DFT results

amorphous InGaZnO₄ generated with a cooling rate of 3 K/ps, In atom (bonded to 6 O; 3.92 Å from the defect) at an O vacancy holding one H (charge -1; as H on metal; the missing O was bonded to 2 In and 1 Zn; nearest metals In at 1.8 Å, In at 1.8 Å, Zn at 2.0 Å, Ga at 3.0 Å and Ga at 3.4 Å); HSE06 on r²SCAN geometries (remark: such values missed their lab check, which had only other elements; a learned potential made the glass; metals trap two of the electrons, and in HSE06 such forms are almost never as stable as charge +1; the sign means little, as η is near 1); ¹¹⁵In quadrupole coupling C_Q (eQV_zz/h) -144 MHz